DFT results

Compound	Space group	Theory	ΔE (ZrBeSi-type phase − this phase) [meV/atom]
half-Heusler YNiBi	F-43m	r2SCAN	176
half-Heusler PbAuSc	-	r2SCAN	151